Calculated properties

Ga1 N1 [P6₃mc], (101̄0) IDB*, under 2% compressive biaxial strain in the plane / LDA on r2SCAN geometries (remark: not checked against measurements) / fault energy per unit area 431 mJ/m²